oxygen-deficient, lanthanum-doped HfO$_2$ in the tetragonal P42/nmc structure (compensating vacancies on 1.56% of O sites, dopants on 6.25% of cation sites and filling one by one the adjacent cation layers stacked along b of the polar cell), relaxed lattice, Hf$_{30}$La$_2$O$_{63}$ simulation cell | r2SCAN (remark: not checked against measurements; the tetragonal cell is distorted, and is tetragonal only on average) | average high-frequency dielectric constant ε$_∞$ 4.70